Relaxed structures from a DFT study of Pt on Hf's site in HfZrO4 (P-1)

They can include metastable forms and reference structures, such as a clean host or a free molecule. Learned potentials proposed many of the starting structures, and made any amorphous part.

A periodic cell (Hf23O96PtZr24, charge +2), relaxed in r2SCAN:
144
Lattice="4.2063 -10.4216 -5.2528 -4.2767 -10.3946 5.2606 -6.9153 -0.0147 -10.4522" pbc="T T T"
Zr -3.642 -10.701 -14.184
O -2.476 -9.025 -13.087
O -4.306 -11.284 -12.261
O -4.274 -6.076 -12.259
Zr -0.907 -10.209 -11.994
Hf -3.147 -12.819 -11.55
Hf -3.154 -7.597 -11.528
O -4.871 -13.895 -11.269
O -4.852 -8.691 -11.279
O -6.722 -11.723 -10.571
O -1.588 -11.703 -10.585
O -6.697 -6.504 -10.565
O -6.719 -1.297 -10.572
O -6.674 -16.978 -10.508
O -2.072 -9.151 -10.404
O -3.915 -12.169 -9.658
O -3.897 -6.955 -9.656
O -4.036 -17.413 -9.613
Pt -5.665 -18.439 -9.431
Hf -5.634 -13.244 -9.372
Hf -5.61 -8.04 -9.374
Hf -0.483 -8.037 -9.39
Hf -5.593 -2.833 -9.367
Zr -2.717 -10.654 -8.951
Zr -7.885 -15.85 -8.921
Zr -2.721 -15.805 -8.902
Zr -7.845 -10.656 -8.932
Zr -7.821 -5.448 -8.928
Zr -2.697 -5.431 -8.94
O -4.456 -14.75 -8.654
O -4.454 -9.555 -8.665
O 0.682 -9.55 -8.678
O -4.432 -4.339 -8.655
O -6.263 -17.051 -7.963
O -6.276 -11.79 -7.951
O -1.133 -11.794 -7.968
O -1.123 -6.576 -7.972
O -6.234 -1.363 -7.961
O -6.239 -6.584 -7.94
O -1.631 -9.069 -7.753
O -6.759 -14.296 -7.717
O -1.653 -14.29 -7.738
O -6.759 -9.069 -7.709
O -6.734 -3.866 -7.71
O 1.689 -11.312 -7.05
O -3.457 -16.515 -7.034
O -8.572 -11.294 -7.003
O -3.435 -11.303 -7.03
O -8.558 -6.144 -6.982
O -3.43 -6.092 -7.023
Zr -0.045 -10.21 -6.766
Zr -5.168 -15.393 -6.725
Zr -5.151 -10.209 -6.743
Zr -5.144 -4.984 -6.736
Hf -2.277 -18.025 -6.306
Hf -7.398 -12.819 -6.296
Hf -2.266 -12.81 -6.313
Hf -7.333 -7.62 -6.319
Hf -2.256 -7.608 -6.323
O -3.997 -19.097 -6.01
O -9.126 -13.876 -6.008
O -3.986 -13.891 -6.025
O -3.988 -8.672 -6.031
O 1.176 -8.703 -6.05
O -3.958 -3.463 -6.042
O -9.109 -8.726 -5.881
O -0.685 -6.498 -5.353
O -5.855 -16.89 -5.329
O -0.711 -16.909 -5.335
O -5.835 -11.689 -5.33
O -0.696 -11.707 -5.348
O -5.903 -6.491 -5.3
O -1.185 -14.352 -5.122
O -6.313 -14.331 -5.095
O -6.297 -9.131 -5.101
O -1.159 -9.141 -5.129
O -6.269 -3.925 -5.097
O -1.153 -3.935 -5.127
O 2.129 -6.946 -4.461
O -3.045 -17.357 -4.415
O -3.024 -12.154 -4.425
O 2.1 -12.184 -4.435
O -8.162 -12.135 -4.408
O -3.017 -6.944 -4.427
O -2.992 -1.736 -4.441
Hf 0.404 -8.03 -4.154
Hf -4.74 -13.228 -4.123
Hf 0.374 -13.249 -4.146
Hf -4.714 -8.029 -4.116
Hf -4.695 -2.819 -4.135
Zr -1.848 -15.841 -3.706
Zr -6.947 -10.625 -3.713
Zr -1.824 -10.641 -3.712
Zr -1.81 -5.438 -3.713
O 1.574 -14.756 -3.426
O -3.575 -14.741 -3.42
O -8.705 -9.47 -3.391
O -3.55 -9.535 -3.421
O 1.579 -9.544 -3.447
O -3.538 -4.331 -3.423
O -0.258 -16.981 -2.708
O -5.386 -11.76 -2.723
O -0.236 -11.774 -2.736
O -5.356 -6.565 -2.709
O -0.213 -6.567 -2.736
O -0.766 -19.482 -2.47
O -5.883 -14.252 -2.477
O -0.738 -14.265 -2.503
O -5.856 -9.056 -2.476
O -0.725 -9.06 -2.503
O -0.709 -3.857 -2.505
O -2.57 -16.486 -1.786
O -7.693 -11.263 -1.798
O -2.546 -11.296 -1.795
O -2.527 -6.093 -1.793
Zr -4.305 -15.388 -1.501
Zr 0.865 -15.396 -1.535
Zr -4.27 -10.188 -1.501
Zr 0.846 -10.195 -1.526
Zr -4.252 -5 -1.503
Zr 0.866 -4.985 -1.524
Hf -1.425 -17.998 -1.094
Hf -6.512 -12.789 -1.071
Hf -1.383 -12.806 -1.09
Hf -1.359 -7.599 -1.084
Hf -1.363 -2.413 -1.092
O -3.098 -13.879 -0.79
O -3.068 -8.683 -0.774
O -3.068 -3.482 -0.789
O -4.943 -11.687 -0.099
O -0.284 -19.506 0.141
O -0.279 -14.381 0.104
O -5.395 -9.126 0.15
O -0.257 -9.14 0.116
O -0.251 -3.934 0.116
O -2.134 -12.144 0.816
O -2.106 -6.94 0.818
Hf -3.856 -13.225 1.095
Hf -3.825 -8.013 1.115
Zr -6.079 -10.624 1.541
O -2.681 -14.733 1.815
O -2.636 -9.496 1.868
O -4.48 -11.76 2.52
Zr -3.411 -10.247 3.708

A periodic cell (Hf23O96PtZr24, charge -2), relaxed in r2SCAN:
144
Lattice="4.2063 -10.4216 -5.2528 -4.2767 -10.3946 5.2606 -6.9153 -0.0147 -10.4522" pbc="T T T"
Zr -3.555 -10.61 -14.239
O -2.575 -9.086 -12.938
O -4.307 -11.281 -12.258
O -4.345 -6.115 -12.268
Zr -0.871 -10.215 -12.024
Hf -3.152 -12.795 -11.565
Hf -3.14 -7.581 -11.539
O -4.876 -13.856 -11.265
O -4.853 -8.675 -11.257
O -6.711 -11.672 -10.561
O -1.564 -11.695 -10.594
O -6.695 -6.497 -10.56
O -6.63 -1.339 -10.562
O -2.017 -9.134 -10.355
O -3.884 -12.149 -9.65
O -3.881 -6.954 -9.649
Hf -5.616 -13.219 -9.356
Hf -5.616 -8.028 -9.353
Hf -0.458 -8.048 -9.381
Hf -5.58 -2.834 -9.362
Zr -7.87 -15.85 -8.974
Zr -2.69 -10.632 -8.952
Zr -2.721 -15.856 -8.934
Zr -7.853 -10.634 -8.919
Zr -7.821 -5.439 -8.908
Zr -2.682 -5.441 -8.932
O -4.451 -14.75 -8.662
O 0.699 -9.562 -8.668
O -4.418 -9.532 -8.663
O -4.423 -4.37 -8.655
Pt -5.346 -18.417 -8.575
O -6.234 -11.753 -7.953
O -1.116 -11.778 -7.975
O -1.103 -6.582 -7.961
O -6.348 -16.813 -7.889
O -6.243 -6.571 -7.946
O -6.215 -1.38 -7.948
O -1.619 -14.261 -7.729
O -6.755 -14.228 -7.711
O -6.728 -9.059 -7.723
O -1.606 -9.063 -7.732
O -6.721 -3.856 -7.712
O -3.414 -16.454 -6.976
O -8.557 -11.309 -7.006
O -3.409 -11.277 -7.022
O 1.71 -11.292 -7.041
O -3.41 -6.094 -7.014
O -8.521 -6.032 -6.954
Zr -5.157 -10.188 -6.75
Zr -0.01 -10.185 -6.751
Zr -5.174 -15.379 -6.727
Zr -5.159 -5.008 -6.732
Hf -2.272 -18.01 -6.317
Hf -7.398 -12.803 -6.305
Hf -2.247 -12.794 -6.319
Hf -7.47 -7.64 -6.257
Hf -2.241 -7.605 -6.312
O -9.108 -8.676 -6.241
O 1.111 -8.634 -6.072
O -3.913 -19.163 -5.964
O -9.108 -13.895 -6.007
O -3.97 -13.848 -6.036
O -3.964 -8.668 -6.033
O -3.939 -3.487 -6.03
O -0.704 -16.902 -5.353
O -5.819 -16.9 -5.311
O -5.803 -11.705 -5.341
O -0.681 -11.691 -5.345
O -5.811 -6.482 -5.312
O -0.688 -6.484 -5.343
O -6.28 -14.355 -5.094
O -1.159 -14.338 -5.114
O -6.277 -9.16 -5.113
O -1.176 -9.141 -5.111
O -6.266 -3.923 -5.099
O -1.126 -3.936 -5.113
O -3.021 -17.363 -4.415
O -8.084 -12.243 -4.374
O -2.997 -12.155 -4.41
O 2.136 -12.15 -4.44
O -3 -6.951 -4.408
O 2.101 -6.959 -4.432
O -2.968 -1.756 -4.418
O -8.036 -7.051 -4.278
Hf 0.416 -8.032 -4.154
Hf -4.717 -13.233 -4.131
Hf 0.42 -13.225 -4.149
Hf -4.733 -8.018 -4.139
Hf -4.694 -2.819 -4.137
Zr -1.818 -15.854 -3.698
Zr -6.921 -10.67 -3.708
Zr -1.812 -10.631 -3.701
Zr -1.8 -5.432 -3.704
O 1.57 -14.747 -3.457
O -8.712 -9.776 -3.525
O 1.563 -9.558 -3.462
O -3.559 -14.747 -3.432
O -3.555 -9.541 -3.435
O -3.531 -4.334 -3.425
O -0.233 -16.969 -2.759
O -5.33 -11.786 -2.71
O -0.227 -11.77 -2.729
O -5.329 -6.561 -2.706
O -0.229 -6.57 -2.731
O -0.763 -19.442 -2.572
O -5.862 -14.268 -2.473
O -0.739 -14.253 -2.495
O -5.861 -9.056 -2.499
O -0.725 -9.056 -2.491
O -0.71 -3.854 -2.494
O -2.564 -16.498 -1.804
O -7.636 -11.306 -1.762
O -2.531 -11.269 -1.779
O -2.514 -6.065 -1.773
Zr -4.261 -15.404 -1.502
Zr 0.836 -15.383 -1.504
Zr -4.267 -10.179 -1.51
Zr 0.888 -10.182 -1.529
Zr -4.248 -4.975 -1.497
Zr 0.881 -4.987 -1.524
Hf -6.487 -12.813 -1.053
Hf -1.357 -12.789 -1.076
Hf -1.346 -7.593 -1.079
Hf -1.318 -2.379 -1.079
Hf -1.337 -18.024 -1.049
O -3.087 -13.864 -0.802
O -3.078 -8.643 -0.825
O -3.051 -3.45 -0.802
O 0.023 -16.738 -0.193
O -4.927 -11.682 -0.096
O -0.526 -19.675 -0.046
O -0.277 -14.255 0.137
O -5.385 -9.129 0.107
O -0.26 -9.115 0.119
O -0.243 -3.936 0.124
O -2.115 -12.155 0.817
O -2.087 -6.957 0.838
Hf -3.839 -13.213 1.112
Hf -3.822 -8.023 1.1
Zr -6.044 -10.617 1.546
O -2.697 -9.592 1.729
O -2.688 -14.726 1.81
O -4.488 -11.768 2.521
Zr -3.392 -10.132 3.753

A periodic cell (Hf23O96PtZr24, charge -4), relaxed in r2SCAN:
144
Lattice="4.2063 -10.4216 -5.2528 -4.2767 -10.3946 5.2606 -6.9153 -0.0147 -10.4522" pbc="T T T"
Zr -3.512 -10.561 -14.202
O -2.614 -9.203 -12.801
O -4.348 -11.334 -12.266
O -4.398 -6.177 -12.273
Zr -0.947 -10.178 -11.92
Hf -3.16 -12.798 -11.557
Hf -3.102 -7.612 -11.579
O -4.877 -13.855 -11.249
O -4.867 -8.686 -11.243
O -6.717 -11.665 -10.558
O -6.703 -6.493 -10.567
O -6.656 -1.362 -10.559
O -1.59 -11.713 -10.545
O -2.025 -9.128 -10.278
O -3.883 -6.946 -9.656
O -3.905 -12.127 -9.647
Hf -5.606 -8.024 -9.36
Hf -5.587 -2.809 -9.361
Hf -5.623 -13.219 -9.338
Hf -0.452 -8.026 -9.343
Zr -2.719 -15.848 -8.952
Zr -7.801 -15.906 -8.92
Zr -7.861 -10.633 -8.939
Zr -2.7 -10.638 -8.914
Zr -7.817 -5.418 -8.929
Zr -2.684 -5.444 -8.941
O 0.69 -9.576 -8.673
O -4.414 -4.352 -8.665
O -4.444 -14.7 -8.623
O -4.415 -9.516 -8.64
O -1.115 -11.762 -7.955
O -6.228 -6.556 -7.975
O -6.234 -11.745 -7.947
O -1.089 -6.559 -7.94
O -6.185 -1.364 -7.93
O -6.357 -16.858 -7.785
O -6.769 -14.218 -7.709
O -1.589 -14.226 -7.704
O -6.735 -9.066 -7.707
O -1.59 -9.05 -7.7
O -6.712 -3.83 -7.722
O -8.573 -11.309 -7.053
O -3.427 -16.479 -6.996
O -3.415 -11.281 -7.003
O 1.71 -11.282 -7.036
O -3.384 -6.078 -7.018
O -8.458 -5.918 -6.987
O -9.384 -8.356 -6.772
Zr -5.2 -15.431 -6.748
Zr -5.159 -10.167 -6.722
Zr -0.005 -10.181 -6.738
Zr -5.138 -4.99 -6.738
Hf -2.283 -18.007 -6.311
Hf -7.394 -12.78 -6.306
Hf -2.259 -12.799 -6.294
Hf -7.464 -7.556 -6.292
Hf -2.214 -7.587 -6.299
O 1.084 -8.598 -6.092
O -9.099 -13.886 -6.004
O -3.969 -13.859 -6.013
O -3.898 -8.671 -6.033
O -3.931 -3.485 -6.013
O -3.975 -19.083 -5.934
O -5.818 -11.702 -5.355
O -5.68 -6.474 -5.365
O -5.809 -16.91 -5.264
O -0.705 -16.898 -5.347
O -0.686 -11.683 -5.331
O -0.662 -6.464 -5.332
O -6.298 -14.354 -5.098
O -1.158 -14.332 -5.1
O -6.148 -9.135 -5.09
O -1.159 -9.138 -5.086
O -6.26 -3.912 -5.099
O -1.119 -3.933 -5.107
Pt -9.118 -8.951 -4.861
O -7.998 -6.809 -4.48
O -3.008 -17.349 -4.39
O -8.11 -12.189 -4.366
O -3.006 -12.144 -4.391
O 2.134 -12.137 -4.427
O 2.12 -6.967 -4.432
O -2.954 -6.944 -4.394
O -2.969 -1.764 -4.397
Hf -4.742 -13.216 -4.136
Hf 0.431 -13.208 -4.14
Hf -4.696 -7.999 -4.134
Hf 0.432 -8.02 -4.148
Hf -4.694 -2.814 -4.118
Zr -1.821 -15.836 -3.691
Zr -6.988 -10.596 -3.674
Zr -1.808 -10.626 -3.685
Zr -1.782 -5.415 -3.693
O 1.558 -14.746 -3.473
O -3.562 -14.722 -3.421
O -3.528 -9.53 -3.417
O 1.567 -9.546 -3.446
O -3.526 -4.336 -3.417
O -8.562 -9.508 -3.102
O -0.248 -16.946 -2.76
O -0.232 -11.769 -2.722
O -5.349 -11.75 -2.718
O -0.235 -6.572 -2.728
O -5.323 -6.541 -2.708
O -0.813 -19.438 -2.609
O -5.866 -14.242 -2.475
O -0.73 -14.248 -2.479
O -0.723 -9.053 -2.477
O -5.829 -9.025 -2.477
O -0.699 -3.857 -2.489
O -2.567 -16.475 -1.794
O -2.501 -6.039 -1.751
O -7.648 -11.3 -1.706
O -2.521 -11.259 -1.75
Zr -4.266 -15.384 -1.502
Zr 0.845 -15.39 -1.493
Zr -4.267 -10.167 -1.498
Zr 0.893 -10.178 -1.525
Zr -4.251 -4.971 -1.488
Zr 0.899 -4.988 -1.527
Hf -1.335 -18.012 -1.062
Hf -6.493 -12.784 -1.057
Hf -1.35 -12.798 -1.064
Hf -1.348 -7.589 -1.076
Hf -1.326 -2.373 -1.062
O -3.088 -13.854 -0.801
O -3.102 -8.595 -0.842
O -3.058 -3.439 -0.796
O 0.044 -16.755 -0.183
O -0.656 -19.696 -0.089
O -4.922 -11.682 -0.091
O -0.261 -14.276 0.146
O -5.401 -9.126 0.103
O -0.272 -9.105 0.127
O -0.241 -3.93 0.121
O -2.081 -12.216 0.835
O -2.076 -6.971 0.861
Hf -3.82 -13.235 1.118
Hf -3.809 -8.03 1.126
Zr -6.05 -10.613 1.535
O -2.779 -9.724 1.571
O -2.673 -14.753 1.812
O -4.506 -11.787 2.524
Zr -3.426 -10.174 3.681

A periodic cell (Hf23O96PtZr24, charge -3, atomic moments summing to 0.9 μB), relaxed in r2SCAN:
144
Lattice="4.2063 -10.4216 -5.2528 -4.2767 -10.3946 5.2606 -6.9153 -0.0147 -10.4522" pbc="T T T"
Zr -3.567 -10.6 -14.222
O -2.772 -9.243 -12.827
O -4.387 -11.36 -12.273
O -4.396 -6.144 -12.273
Zr -0.899 -10.165 -12.064
Hf -3.159 -12.791 -11.564
Hf -3.13 -7.613 -11.563
O -4.872 -13.884 -11.241
O -4.89 -8.675 -11.249
O -6.725 -11.668 -10.555
O -1.586 -11.679 -10.592
O -6.711 -6.49 -10.557
O -6.631 -1.333 -10.561
O -2.015 -9.11 -10.334
O -3.897 -12.139 -9.65
O -3.883 -6.955 -9.663
Hf -5.62 -8.026 -9.359
Hf -0.456 -8.043 -9.375
Hf -5.588 -2.829 -9.362
Hf -5.621 -13.221 -9.348
Zr -7.881 -15.847 -8.957
Zr -2.69 -10.623 -8.958
Zr -2.707 -15.84 -8.948
Zr -7.858 -10.626 -8.914
Zr -7.829 -5.433 -8.911
Zr -2.683 -5.449 -8.945
O -4.417 -9.522 -8.662
O -4.425 -4.37 -8.666
O -4.453 -14.739 -8.644
O 0.707 -9.552 -8.648
Pt -5.335 -18.372 -8.494
O -1.115 -11.757 -7.976
O -6.237 -11.743 -7.951
O -6.248 -6.564 -7.951
O -1.098 -6.574 -7.955
O -6.229 -1.396 -7.945
O -6.401 -16.77 -7.824
O -6.764 -14.209 -7.711
O -1.605 -14.229 -7.724
O -6.722 -9.058 -7.729
O -1.604 -9.056 -7.725
O -6.728 -3.861 -7.712
O -3.389 -16.428 -6.963
O -8.56 -11.301 -7.001
O -3.413 -11.27 -7.024
O 1.708 -11.285 -7.035
O -3.4 -6.088 -7.024
O -8.538 -6.032 -6.985
Zr -5.174 -15.388 -6.724
Zr -5.163 -10.178 -6.749
Zr -0.012 -10.178 -6.745
Zr -5.15 -4.998 -6.737
Hf -2.283 -18.003 -6.313
Hf -7.401 -12.795 -6.303
Hf -2.256 -12.784 -6.317
Hf -7.463 -7.608 -6.261
Hf -2.239 -7.598 -6.311
O -9.096 -8.668 -6.248
O 1.106 -8.623 -6.069
O -9.113 -13.891 -6.012
O -3.977 -13.835 -6.03
O -3.954 -8.669 -6.033
O -3.94 -3.474 -6.032
O -3.892 -19.175 -5.928
O -0.707 -16.894 -5.35
O -5.806 -16.9 -5.294
O -5.81 -11.696 -5.339
O -0.689 -11.684 -5.343
O -5.724 -6.468 -5.337
O -0.688 -6.474 -5.342
O -6.284 -14.353 -5.097
O -1.166 -14.332 -5.109
O -6.276 -9.143 -5.112
O -1.179 -9.135 -5.107
O -6.265 -3.91 -5.101
O -1.132 -3.928 -5.113
O -3.017 -17.353 -4.405
O -8.09 -12.244 -4.373
O 2.123 -12.156 -4.447
O -3.005 -12.146 -4.405
O -2.988 -6.953 -4.404
O 2.094 -6.958 -4.428
O -7.975 -6.943 -4.381
O -2.969 -1.745 -4.413
Hf -4.727 -13.225 -4.131
Hf 0.414 -13.217 -4.147
Hf -4.734 -8.006 -4.143
Hf 0.407 -8.027 -4.148
Hf -4.7 -2.798 -4.14
Zr -1.822 -15.846 -3.694
Zr -6.94 -10.656 -3.7
Zr -1.82 -10.624 -3.698
Zr -1.807 -5.421 -3.704
O 1.558 -14.739 -3.457
O -8.716 -9.78 -3.516
O 1.525 -9.572 -3.471
O -3.563 -14.736 -3.43
O -3.559 -9.535 -3.433
O -3.538 -4.326 -3.431
O -0.24 -16.964 -2.753
O -5.332 -11.777 -2.706
O -0.253 -11.772 -2.728
O -5.326 -6.551 -2.71
O -0.244 -6.565 -2.731
O -0.765 -19.433 -2.564
O -5.868 -14.259 -2.476
O -0.745 -14.25 -2.486
O -0.743 -9.05 -2.486
O -5.863 -9.043 -2.496
O -0.72 -3.846 -2.495
O -2.568 -16.485 -1.797
O -7.644 -11.298 -1.758
O -2.541 -11.261 -1.771
O -2.521 -6.054 -1.771
Zr -4.271 -15.394 -1.502
Zr 0.83 -15.381 -1.497
Zr -4.276 -10.17 -1.509
Zr 0.876 -10.185 -1.528
Zr -4.257 -4.966 -1.498
Zr 0.876 -4.987 -1.524
Hf -6.496 -12.795 -1.059
Hf -1.366 -12.784 -1.069
Hf -1.356 -7.587 -1.078
Hf -1.322 -2.371 -1.073
Hf -1.341 -18.017 -1.04
O -3.096 -13.855 -0.799
O -3.088 -8.634 -0.825
O -3.058 -3.445 -0.805
O 0.02 -16.732 -0.18
O -4.932 -11.673 -0.093
O -0.529 -19.664 -0.04
O -0.29 -14.25 0.143
O -5.385 -9.123 0.115
O -0.285 -9.11 0.126
O -0.25 -3.928 0.124
O -2.125 -12.15 0.824
O -2.1 -6.949 0.835
Hf -3.849 -13.205 1.116
Hf -3.829 -8.017 1.105
Zr -6.046 -10.608 1.552
O -2.706 -9.588 1.731
O -2.699 -14.721 1.809
O -4.492 -11.759 2.524
Zr -3.39 -10.116 3.767

A periodic cell (Hf23O96PtZr24, charge -1, atomic moments summing to 0.9 μB), relaxed in r2SCAN:
144
Lattice="4.2063 -10.4216 -5.2528 -4.2767 -10.3946 5.2606 -6.9153 -0.0147 -10.4522" pbc="T T T"
Zr -3.561 -10.604 -14.142
O -2.662 -9.264 -12.765
O -4.381 -11.363 -12.268
O -4.303 -6.116 -12.264
Zr -0.926 -10.175 -12.012
Hf -3.154 -12.81 -11.556
Hf -3.135 -7.664 -11.576
O -4.894 -8.685 -11.25
O -4.866 -13.899 -11.248
O -6.726 -11.689 -10.556
O -1.592 -11.701 -10.58
O -6.704 -6.496 -10.558
O -6.679 -1.27 -10.552
O -2.024 -9.126 -10.291
O -3.893 -6.968 -9.655
Pt -5.558 -18.295 -9.616
O -3.909 -12.161 -9.649
Hf -5.63 -13.241 -9.359
Hf -5.608 -8.041 -9.365
Hf -0.467 -8.034 -9.375
Hf -5.593 -2.834 -9.362
Zr -2.698 -5.456 -8.962
Zr -7.861 -15.872 -8.931
Zr -2.703 -15.823 -8.927
Zr -7.851 -10.642 -8.915
Zr -2.704 -10.644 -8.944
Zr -7.827 -5.438 -8.921
O -4.465 -14.768 -8.663
O -4.441 -9.553 -8.653
O 0.698 -9.543 -8.666
O -4.426 -4.35 -8.666
O -6.313 -17.083 -7.99
O -1.124 -11.777 -7.963
O -1.113 -6.571 -7.976
O -6.267 -11.784 -7.944
O -6.235 -6.572 -7.946
O -6.234 -1.41 -7.943
O -6.763 -14.291 -7.709
O -1.627 -14.259 -7.728
O -6.739 -9.064 -7.71
O -1.605 -9.066 -7.709
O -6.734 -3.878 -7.708
O -3.435 -16.485 -7.015
O -8.575 -11.302 -7
O -3.43 -11.296 -7.017
O 1.702 -11.296 -7.041
O -8.56 -6.103 -7.004
O -3.41 -6.091 -7.028
Zr -5.186 -15.43 -6.749
Zr -5.16 -10.201 -6.728
Zr -0.03 -10.199 -6.748
Zr -5.13 -4.976 -6.739
Hf -2.284 -18.008 -6.318
Hf -7.397 -12.815 -6.295
Hf -2.273 -12.811 -6.309
Hf -7.32 -7.576 -6.312
Hf -2.246 -7.602 -6.314
O -3.991 -19.079 -6.008
O -9.123 -13.883 -6.013
O -3.994 -13.893 -6.035
O -9.027 -8.719 -6.031
O -3.96 -8.679 -6.025
O 1.155 -8.684 -6.042
O -3.939 -3.47 -6.028
O -0.711 -16.897 -5.355
O -0.684 -6.489 -5.352
O -5.848 -16.906 -5.342
O -5.832 -11.7 -5.335
O -0.7 -11.696 -5.344
O -5.766 -6.474 -5.335
O -6.308 -14.351 -5.101
O -1.168 -14.336 -5.117
O -6.27 -9.131 -5.098
O -1.163 -9.141 -5.106
O -6.259 -3.921 -5.096
O -1.137 -3.932 -5.114
O -3.029 -17.345 -4.421
O -8.139 -12.185 -4.397
O -3.025 -12.155 -4.418
O 2.12 -12.137 -4.437
O -2.994 -6.951 -4.411
O -8.009 -6.94 -4.393
O 2.095 -6.944 -4.446
O -2.974 -1.743 -4.413
Hf 0.411 -13.209 -4.152
Hf -4.752 -13.224 -4.13
Hf -4.718 -8.024 -4.121
Hf 0.406 -8.033 -4.141
Hf -4.696 -2.804 -4.133
Zr -1.841 -15.834 -3.714
Zr -6.998 -10.617 -3.675
Zr -1.829 -10.639 -3.702
Zr -1.802 -5.428 -3.706
O 1.571 -14.735 -3.46
O -3.573 -14.728 -3.422
O -8.697 -9.606 -3.376
O -3.551 -9.535 -3.419
O 1.571 -9.54 -3.436
O -3.535 -4.331 -3.426
O -0.269 -16.973 -2.762
O -5.36 -11.768 -2.707
O -0.249 -11.767 -2.729
O -5.334 -6.553 -2.711
O -0.225 -6.569 -2.728
O -0.759 -19.467 -2.473
O -5.88 -14.256 -2.478
O -0.742 -14.249 -2.499
O -0.736 -9.059 -2.488
O -5.852 -9.046 -2.473
O -0.705 -3.849 -2.492
O -2.585 -16.492 -1.807
O -7.668 -11.296 -1.755
O -2.548 -11.279 -1.78
O -2.521 -6.074 -1.781
Zr -4.295 -15.384 -1.504
Zr 0.841 -15.354 -1.538
Zr -4.281 -10.187 -1.5
Zr 0.859 -10.195 -1.521
Zr -4.248 -4.976 -1.498
Zr 0.888 -4.994 -1.527
Hf -1.408 -17.987 -1.08
Hf -6.498 -12.785 -1.064
Hf -1.376 -12.794 -1.071
Hf -1.357 -7.597 -1.075
Hf -1.335 -2.379 -1.065
O -3.096 -13.871 -0.786
O -3.081 -8.665 -0.79
O -3.056 -3.45 -0.8
O 0.042 -16.738 -0.209
O -4.933 -11.681 -0.08
O -0.292 -14.278 0.133
O -5.397 -9.122 0.15
O -0.286 -9.125 0.132
O -0.246 -3.922 0.121
O -0.306 -19.469 0.154
O -2.14 -12.132 0.822
O -2.111 -6.939 0.82
Hf -3.845 -13.224 1.119
Hf -3.83 -8.013 1.113
Zr -6.061 -10.62 1.557
O -2.675 -14.732 1.819
O -2.661 -9.521 1.835
O -4.474 -11.754 2.539
Zr -3.39 -10.18 3.76
